{"compound": "NiTi2S4", "space_group": "C2/m", "method": "MGGAC", "density of states within about 0.4 eV of the Fermi level [states/eV per atom]": 0.421}